Calculated properties

Crystal, Symmetry, Case, observed, Functional, Remark, Result
Al4TeSeS2, -, "neutral S vacancy (site 2 of 2) in a sheet, 32-atom cell", -, DFT (PBEsol), doubtful, ionization potential 5.4 eV
monoclinic cadmium metatantalate (CdTa2O6), #12, -, -, optB88-vdW, -, calculated band gap 3.7 eV
Hf2Pt2Se7S, -, free-standing 2D crystal, -, DFT (PBEsol), -, mean distance to the nearest neighbour 2.532 Å; height between the outermost atoms 3.457 Å; lattice constant a 3.690 Å; lattice constant b 12.21 Å; mean distance from Se to its 3 nearest neighbours 2.587 Å; mean distance from S to its 3 nearest neighbours 2.449 Å
Cu, Fm-3m, "(111) surface, 16.5 Å film", Cu (Fm-3m): mean surface energy = 1.75 J/m² (in ultra high vacuum or helium), PBEsol+D3(BJ), doubtful: it includes the strain energy of another functional's geometry, surface energy 2.6 J/m2